{"formula": "monoclinic hafnium germanate", "sg": "C2/c", "case": "substitutional rhodium impurity at the germanium site, substitution level 1/4", "xc": "r²SCAN+rVV10", "net spin magnetization integrated over the cell [Bohr magnetons]": 1, "highest spin magnetic moment among all atomic sites [Bohr magnetons]": 0.676}
{"formula": "tetragonal Al2Ga2Ca", "sg": "P4/nmm", "case": "(100) slab, film thickness 6.4 Å", "xc": "DFT-r2SCAN", "DOS near E_F (about ±0.2 eV) [states/eV per atom]": 0.439}
{"formula": "cubic ordered RuGe0.5Si0.5", "sg": "Fm-3m", "case": "(110) slab, film thickness 4.2 Å", "xc": "r²SCAN+SOC", "surface energy per unit area [J m⁻²]": 1.6}
{"formula": "rhombohedral AuLaO", "sg": "R-3m", "case": "(11-20) slab, film thickness 10.1 Å", "xc": "DFT-HSE06", "theoretical bandgap [eV]": 1.2}
{"formula": "Li2ScSbS4", "sg": "P2/m", "xc": "MACE-MPA-0+D3(BJ) (machine-learned potential)", "mean atomic volume [Å3/atom]": 18}
{"formula": "Ti2Mn3Si", "sg": "P63/mmc", "xc": "DFT-PBEsol", "ΔE_f [eV per atom]": -0.6}
{"formula": "monoclinic AlCoLa", "sg": "C2/m", "case": "(010) slab, film thickness 6.6 Å", "xc": "DFT-r2SCAN", "work function φ [eV]": 3.2}
{"formula": "tetragonal In2Ni8P", "sg": "P4/mmm", "case": "substitutional selenium impurity at the phosphorus site, substitution level 1/4", "xc": "SG4", "DOS near E_F (about ±0.4 eV) [states/eV per atom]": 0.835}
{"formula": "CuPSe", "sg": "Pnma", "case": "(001) surface, 5.4 Å film", "xc": "HISS", "work function φ [eV]": 5.1}
{"formula": "Pt2Au13", "sg": "P-1", "case": "neutral O interstitial, 30-atom cell", "xc": "DFT-PBEsol", "DOS near E_F (about ±0.4 eV) [states/eV per atom]": 0.357}
{"formula": "tetragonal GaSc2YN", "sg": "P4/mmm", "case": "neutral yttrium-on-scandium antisite, 30 atoms per supercell", "xc": "DFT-PBEsol", "DOS near E_F (about ±0.4 eV) [states/eV per atom]": 0.431}
{"formula": "cubic WV6Si", "sg": "Pm-3", "case": "substitutional molybdenum impurity at the vanadium site, substitution level 1/24", "xc": "DFT-r2SCAN", "unit-cell edge length a [Å]": 4.768, "⟨d_NN⟩ (dopant site, 14-fold coordination) [Å]": 2.786, "volume change per atom [%]": 0.603}
{"formula": "rhombohedral Ga3Ni4Mg", "sg": "R-3m", "case": "(10-10) slab, film thickness 4.7 Å", "xc": "DFT-PBEsol", "remark": "doubtful: the cells may differ in a second way, such as a distortion that only some of them made, so their differences needn't come from the stated change", "work function φ [eV]": 3.9}
{"formula": "monoclinic ordered Sc0.875Ga0.125N", "sg": "C2/m", "case": "neutral scandium monovacancy (site 2 of 4), 32 atoms per supercell", "xc": "DFT-r2SCAN", "mean outward displacement of first-shell atoms from the defect site [Å]": 0.128, "maximum change in position of a host atom [Å]": 0.220}
{"formula": "NaTaN2", "sg": "I-42d", "case": "Si substituting for N, 1 in 16", "xc": "DFT-HSE06", "remark": "doubtful: it includes the strain energy of another functional's geometry", "substitutional energy [eV]": 4.7}
{"formula": "Hf3ZrTiSe10", "sg": "Cm", "xc": "HSE06+D3", "average interlayer distance d [Å]": 6.297}
{"formula": "orthorhombic NiEuSi2", "sg": "Cmcm", "xc": "DFT-PBEsol", "remark": "not the ground state", "unit-cell edge length a [Å]": 4.084, "unit-cell parameter b [Å]": 16.30, "c [Å]": 3.992, "density [g/cm3]": 6.668, "⟨d_NN⟩ [Å]": 2.470, "shortest interatomic distance d_min [Å]": 2.266}
{"formula": "rhombohedral Zn7Ta6", "sg": "R-3m", "xc": "r²SCAN+SOC", "theoretical bandgap [eV]": 0.0}
{"formula": "trigonal Ga2Mg2S2Se3", "sg": "P-3m1", "xc": "rVV10", "electron effective mass m* [mₑ]": 0.11}
{"formula": "orthorhombic Mg2SrO3", "sg": "Immm", "xc": "DFT-r2SCAN", "ΔE_f [eV per atom]": -2.9}
{"formula": "Mg2Pb2Se3Te", "sg": "P1", "case": "neutral Pb vacancy (next to 4 Se and 2 Te), 32-atom cell, from the pure elements", "xc": "BLYP+D3", "remark": "doubtful: it includes the strain energy of another functional's geometry", "E_f [eV]": 2.4}
{"formula": "tetragonal Al4CuRh5", "sg": "P4/mmm", "case": "neutral copper-on-rhodium antisite (next to 4 Al and 4 Cu), pure-element reservoirs, 40-atom supercell", "xc": "MACE-MPA-0 (machine-learned potential)", "E_f [eV]": 0.8}
{"formula": "Pb4STe2Se", "sg": "I4/mmm", "xc": "DFT-r2SCAN", "ΔE_f [eV per atom]": -0.5}
{"formula": "6R-TaS2", "sg": "R3m", "case": "Mg substituting for Ta (site 1 of 2), 1 in 8", "xc": "DFT-r2SCAN", "DOS near E_F (about ±0.4 eV) [states/eV per atom]": 0.378}
{"formula": "Ba6PdAu2Ag", "sg": "R3", "case": "neutral Ba vacancy (site 2 of 2), 30-atom cell", "xc": "DFT-PBEsol", "DOS near E_F (about ±0.4 eV) [states/eV per atom]": 0.699}
{"formula": "orthorhombic ordered YSc0.5In0.5N2", "sg": "Pmm2", "case": "neutral yttrium monovacancy (site 2 of 2), 32 atoms per supercell", "xc": "PBEsol+SOC", "remark": "doubtful: the moment doesn't fit the electron count, so bands are partly filled on this k-mesh", "net spin magnetization integrated over the cell [Bohr magnetons]": 1.462, "highest spin magnetic moment among all atomic sites [Bohr magnetons]": 0.203, "maximum absolute m_orb over all atomic sites [Bohr magnetons]": 0.001}
{"formula": "epsilon-Ti2N", "sg": "P42/mnm", "case": "(110) surface, 3.5 Å film", "xc": "DFT-PBEsol", "DOS near E_F (about ±0.2 eV) [states/eV per atom]": 0.846}
{"formula": "monoclinic Sc4SbTe4", "sg": "C2/m", "xc": "DFT-HSE06", "ΔE_f [eV per atom]": -1.4}
{"formula": "hexagonal Y2CSe", "sg": "P63/mmc", "case": "substitutional chlorine impurity at the selenium site, substitution level 1/8", "xc": "DFT-r2SCAN", "unit-cell edge length a [Å]": 3.751, "c [Å]": 13.27, "⟨d_NN⟩ (dopant site, 6-fold coordination) [Å]": 2.983, "volume change per atom [%]": -0.611}
{"formula": "tetragonal Ta3B2", "sg": "P4/mbm", "xc": "DFT-PBEsol", "ΔE_f [eV per atom]": -0.7}
{"formula": "C15 Co2Nb", "sg": "Fd-3m", "case": "substitutional zirconium impurity at the cobalt site, 25% Zr substitution", "xc": "TM", "DOS near E_F (about ±0.4 eV) [states/eV per atom]": 1.222}
{"formula": "trigonal VWS3Se", "sg": "P3m1", "case": "substitutional phosphorus impurity at the sulfur site (site 1 of 6), substitution level 1/18", "xc": "PET-OMat-S (machine-learned potential)", "remark": "doubtful: it includes the strain energy of another functional's geometry", "substitutional energy [eV]": 1.5}